Calculated properties

rev-vdW-DF2 run on Ti3Ta2VN6 [Amm2] finished: density of states within about 0.4 eV of the Fermi level = 0.448 states/eV per atom
PET-OMat-S (machine-learned potential) run on AgCuZrS3 [Cmcm] finished: energy of formation = -0.80 eV/atom
PET-OMat-S+D3(BJ) (machine-learned potential) run on Cd2HgTe3 [P3m1] finished: shear modulus (Hill average) = 10.63 GPa, Young's modulus (Hill average) = 29.22 GPa, elastic constant C11 = 57.61 GPa, elastic constant C12 = 31.31 GPa, elastic constant C13 = 27.47 GPa, elastic constant C33 = 60.68 GPa
r2SCAN+rVV10 run on Cd4Te3S [Cm] finished: mean electron mass = 0.11 m_e
PBE run on MnFeC2O6 [R-3] finished: lattice constant a = 4.772 Å, lattice constant c = 15.62 Å, density = 3.734 g/cm³, mean distance to the nearest neighbour = 1.474 Å
MACE-MPA-0+D3(BJ) (machine-learned potential) run on Al5GaN6 [P3m1] finished: energy of formation = -1.40 eV/atom
PET-OMat-S+D3(BJ) (machine-learned potential) run on KBaI3 [Pnma] finished: volume = 47.5 Å³/atom
PBE run on FeNi4 [C2/m] finished: lattice constant a = 8.297 Å, lattice constant b = 2.491 Å, lattice constant c = 6.134 Å, density = 8.737 g/cm³, mean distance to the nearest neighbour = 2.490 Å, β of the conventional cell = 119.3 °; vs measured: Fe0.2Ni0.8 (alloy, fcc, Fm-3m): density = 8.65 g/cm³ (298 K)
PBE run on Zr4RuPt3Si4 [Pm] finished: lattice constant a = 6.640 Å, lattice constant b = 3.933 Å, lattice constant c = 7.559 Å, density = 9.787 g/cm³, mean distance to the nearest neighbour = 2.571 Å, β of the conventional cell = 90.28 °
PBE0 run on GeSi7 [Amm2] finished: calculated smallest direct gap = 1.956 eV
SevenNet-l3i5 (machine-learned potential) run on beta-LiAl, biaxially strained by -1.5% in the (001) plane (remark: without LO-TO splitting) finished: top optical phonon = 384 cm-1
PET-OMAD-S (machine-learned potential) run on ordered Zr0.5Ti0.5Ge [P-6m2], starting from the P3m1 structure finished: volume = 18.4 Å³/atom